Computed values

Ca3Mg2In2 (space group Immm), (001) surface, 10.5 Å film
functional: DFT-r2SCAN
surface energy: 0.60 J/m2

VZr$_6$Sb$_2$ (space group P31m), neutral H$_{i}$, 27-atom simulation cell
functional: DFT-r2SCAN
largest shift of a host atom: 0.081 Å